DFT results

Formula	Space group	System	Theory	Result
Ru3Zn	P-6m2	-	MVS	density of states within about 0.2 eV of the Fermi level 0.624 states/eV per atom; mean Fermi velocity 4.910 10⁵ m/s
CuAg3Ge2Se2Te4	P1	-	GGA-PBEsol	bulk modulus 52 GPa
Nb$_{2}$Cr$_{3}$Mo	R$\bar{3}$m	+0.5% isotropic strain within the (0001) plane	r²SCAN	strain normal to the (0001) plane -0.600 %
Ga$_{6}$SbAs$_{5}$	Cm	-	r²SCAN	lattice constant a 7.042 Å; lattice constant b 12.20 Å; lattice constant c 7.106 Å; density 5.269 g/cm³; mean distance to the nearest neighbour 2.472 Å; β of the conventional cell 109.2 °